Calculated properties

Sc/V co-substituted ZrO2 (monoclinic, P21/c) with cation fractions of 6.25% and 6.25%, respectively, stress-free, one quasi-random Zr28Sc2V2O64 cell by DFT-LDA (remark: not checked against measurements) → total energy difference with respect to the polar Pca2_1 polymorph -37.0 meV per formula unit
amorphous In-Ga oxide (In:Ga = 1:2), O atom (bonded to 2 In and 2 Ga; 2.50 Å from the defect) at an O vacancy holding one H (charge -1; as H on metal; the missing O was bonded to 3 In and 1 Ga; nearest metals Ga at 1.8 Å, In at 2.2 Å, In at 2.4 Å, In at 2.7 Å and Ga at 2.8 Å) by r2SCAN meta-GGA (remark: such values missed their lab check; a learned potential made the glass; metals trap two of the electrons, and in HSE06 such forms are almost never as stable as charge +1; includes a lasting rearrangement of the glass) → nuclear quadrupole coupling constant C_Q of ¹⁷O 3.32 MHz, quadrupole asymmetry parameter η 0.37